DFT results

## Ru in fcc Cu (at the Σ3 (111)[1-10] coherent twin STGB), 1.51 solute atoms per nm²
PBEsol results
remark: the same calculation in r2SCAN missed its lab check; the solute's site lies off the boundary plane
solute segregation energy from its most stable site in bulk Cu to the most favourable segregation site (negative for exothermic segregation): 0.05 eV